DFT results

Formula; Symmetry; Case; Method; Result; experiment
PtNiGeSi; Pmn2_1, No. 31; (100) surface, 5.3 Å thick film; DFT (PBEsol); mean density of states in a window of roughly ±0.2 eV centred on EF 0.546 states/eV per atom; -
4H-cadmium(II) iodide; -; two-dimensional crystal, layer number N = 1; DFT-LDA; effective mass of electrons 0.42 mₑ; -
Hf2Zr2CN3; R-3m, No. 166; V_{Zr}^0 defect, supercell of 32 atoms; optB88-vdW; mean density of states in a window of roughly ±0.4 eV centred on EF 0.239 states/eV per atom; -
AuAlAsBr; Cc, No. 9; (010) surface, 22.8 Å thick film; DFT (PBE); electron affinity 3.58 eV; -
WC-type tantalum monocarbide; P-6m2, No. 187; O_{C} defect, 1/18 substitution; DFT (PBEsol); mean density of states in a window of roughly ±0.4 eV centred on EF 0.691 states/eV per atom; -
lithium nitride hydride; I4_1/a, No. 88; (110) surface, 5.1 Å thick film; r2SCAN meta-GGA; valence band maximum below the vacuum level 3.36 eV; -
Hf2SnS6; -; sheet; r2SCAN meta-GGA; "unit cell dimension a 3.642 Å; lattice parameter b 19.07 Å; thickness between the outermost atoms 3.028 Å"; -
CaCu5-type lanthanum pentanickel; P6/mmm, No. 191; -; DFT-LDA; enthalpy of formation -0.25 eV atom⁻¹; formation enthalpy = -157.8 kJ/mol, or -0.2726 eV/atom (298 K, direct reaction calorimetry)